r2SCAN ΔSCF on r2SCAN+rVV10 geometries gives a Cl atom (bonded to Al; accepting an H bond from O; one of 2 alike) of intact adsorbed AlCl3 on α-quartz SiO₂(101̄0) with 7.6 vicinal ≡Si-OH per nm² (coverage 0.76 per nm²) (remark: not checked against measurements) a ΔBE(Cl 2p3/2) vs. Cl bonded to Al in AlCl₃(g) of -1.38 eV, an initial-state contribution to the Cl 2p3/2 core-level shift relative to Cl bonded to Al in gas-phase AlCl₃ of -0.62 eV and a core-hole screening part of the Cl 2p3/2 CLS relative to Cl bonded to Al in an isolated AlCl₃ molecule of -0.76 eV.